RPBE-D3//r2SCAN+rVV10 run on EtSH adsorbed on Si(111), with one OH on each top Si atom, adsorbed without dissociation, 0.87/nm² (remark: not checked against measurements; an idealized termination) finished: binding energy to the surface (negative if bound) = -0.53 eV
HSE06 on r2SCAN geometries run on gallium zinc oxide (amorphous, 2 Ga per 1 Zn), Ga atom (neighbours O at 1.80, 1.88 and 1.99 Å; H at 1.79 Å; nearest metal Zn at 2.70 Å; 1.7 Å from the defect) at an O vacancy holding one H (charge 0; as H on metal; the missing O was bonded to 3 Ga; nearest metals Ga at 1.7 Å, Ga at 2.0 Å, Ga at 2.0 Å, Zn at 3.5 Å and Ga at 3.5 Å) (remark: not checked against measurements; a learned potential made the glass; this method's Ga and In couplings were 30 to 70% too small in two measured radicals; the isotropic part lacks core polarization; this form is never the stable one in HSE06) finished: ⁶⁹Ga Fermi-contact hyperfine constant = 585 MHz, smallest-magnitude ⁶⁹Ga A-tensor principal value = 554 MHz, intermediate-magnitude principal component of the gallium-69 hyperfine interaction = 558 MHz, ⁶⁹Ga hyperfine principal value (largest in magnitude) = 642 MHz